Simulation summary

crystal; case; method; remark; adsorption energy of the intact molecule, negative when bound [eV]
amorphous SiO2 with 4.1 OH per nm²; "Hf(NO3)4 adsorbed on a full inhibitor layer of bis(dimethylamino)dimethylsilane (bound by SiMe2(NMe2)2 + H* → SiC4H12N* + C2H7N; 2.1 per nm²), 1.45 nm² cell"; optB88-vdW//r2SCAN+rVV10; "not checked against measurements; one patch of a glass that a learned potential made; the slab has a lower form"; -0.75